When the substitutional-interstitial Mn-O pair (Mn on the Ru site) in Ru [P6$_3$/mmc] (96-site supercell, pair distance 1.77 Å, no shared host neighbors, O coordinated to 3 Ru) is calculated with r²SCAN, the change in the relaxation volume on pairing is -2.0 Å³, the largest displacement of a host atom is 0.19 Å, the Bader charge of Mn is 0.81 e, the shortest Mn-Ru distance is 2.42 Å, the displacement of Mn off the lattice site is 0.39 Å and the Bader charge of O is -0.99 e. When the Cu-S pair (Cu on Mo's site and S on Mo's site) in Mo [Im-3m] (108-site supercell, 4.59 Å apart, on lattice sites 4.46 Å apart, sharing 2 host neighbours) is calculated with r²SCAN, the change in the relaxation volume on pairing is -0.2 Å³, the largest displacement of a host atom is 0.06 Å, the Bader charge of Cu is -0.38 e, the shortest Cu-Mo distance is 2.74 Å, the displacement of Cu off the lattice site is 0.02 Å and the Bader charge of S is -1.04 e. When the Mn_Cu–S_Cu defect pair in Cu [Fm$\bar{3}$m] (supercell of 108 sites, pair distance 4.43 Å, ideal sites 4.37 Å apart, 2 shared host neighbours) is calculated with r²SCAN, the change in the relaxation volume on pairing is -0.2 Å³, the largest displacement of a host atom is 0.05 Å, the Bader charge of Mn is 0.72 e, the shortest Mn-Cu distance is 2.55 Å, the displacement of Mn off the lattice site is 0.01 Å and the Bader charge of S is -0.75 e.